* BiCl8Mn2Na [P2/m]: r2SCAN+U+rVV10 shifted to the HSE06 gap refractive index in the long-wavelength limit 1.95, optical dielectric constant 3.78, refractive index n (λ = 589 nm) 2.01, birefringence Δn at long wavelengths 0.029, refractive-index anisotropy at 589 nm 0.030, Abbe value 20
* Pt4Rh4Ti [Cm]: r²SCAN elastic tensor component C11 410 GPa, elastic tensor component C12 211 GPa, elastic tensor component C13 163 GPa, elastic tensor component C22 382 GPa, elastic tensor component C23 206 GPa, elastic tensor component C33 431 GPa
* Ag2Mg8Sn [Imm2]: r²SCAN EFG tensor eigenvalue Vzz for Ag 2.37 ×10²¹ V/m², ηQ(Ag) 0.35, EFG tensor eigenvalue Vzz for Sn 3.09 ×10²¹ V/m², ηQ(Sn) 0.50
* BrDyS [Pmmn]: r2SCAN+rVV10 electron effective mass along a 0.43 m₀, c-axis electron effective mass 0.84 m₀, me* along b 1.8 m₀